Q: What does DFT-HSE06 give for F on O's site next to In on Sn's site in rutile SnO2 [P42/mnm] (charge +1, spin 1/2, about Cs symmetry, nucleus: Sn with 6 O at 2.01 to 2.18 Å, 2.18 Å from the atom with the most spin) (remark: the isotropic part lacks core polarization)?
A: The ¹¹⁹Sn isotropic hyperfine parameter is 107 MHz and the anisotropic part (A∥ − a)/2 of the ¹¹⁹Sn hyperfine interaction is 5.61 MHz.